DFT results

chlorine-covered germanium (001) 2×1 surface, reaction SiH4(g) + Cl* → SiH3* + HCl(g) (exchange with a surface group; the two bonds swap partners) at a surface Sn atom next to Ge, in-plane supercell area 2.56 nm² by r2SCAN+rVV10 → d(Si–Sn) at the TS (bond formed) 2.90 Å, d(H–Cl) at the TS (bond formed) 1.90 Å, TS bond length of the Si–H bond that is cleaved 1.67 Å, TS bond length of the Sn–Cl bond that is cleaved 3.35 Å, ν_i(TS), lower bound 512 cm-1